Computed values

Task: estimate the DFT (PBEsol) result for a Cu2Nb(100) slab [I4/mmm, #139] (film 8.1 angstroms in thickness).
Answer: density of states within about 0.2 eV of the Fermi energy 0.780 states/eV per atom

Q: What does r2SCAN meta-GGA give for In4RhSc5 [P4/mmm, #123]?
A: The largest on-site spin moment is 0.441 μ_B.

Task: estimate the SOGGA result for a (110) film of Co2SiTi (about 8 Å thick, with rhodium in place of the outermost cobalt) (remark: doubtful).
Answer: density of states within about 0.2 eV of the Fermi energy 0.654 states/eV per atom and largest on-site spin moment 0.636 μ_B

Q: What does r2SCAN meta-GGA give for a Zr_Sr center in NiP3Sr2Zn2 [P63/mmc, #194] (substitution level 1/12)?
A: The density of states within about 0.4 eV of the Fermi energy is 0.234 states/eV per atom.

Q: What does mBEEF give for a Cu2S3Si(100) slab [Cmc21, #36] (film 10.8 angstroms in thickness) (remark: doubtful: it includes the strain energy of another functional's geometry)?
A: The surface formation energy is 0.1 J m-2.

Task: estimate the r²SCAN+D3(BJ)-ATM result for a C2ScSe2Y3(11-20) slab [P3m1, #156] (film 3.7 angstroms in thickness).
Answer: IP 3.7 eV

Task: estimate the DFT (PBEsol) result for a neutral O_i center in Ir2O7Sc2 [Fd-3m, #227] (vs. pure elements, 44 atoms/cell).
Answer: E_form 1.0 eV

Q: What does r2SCAN meta-GGA give for an Au_Bi center in Bi3Pd3Sb [R-3, #148] (substitution level 1/12)?
A: The density of states within about 0.4 eV of the Fermi energy is 0.440 states/eV per atom.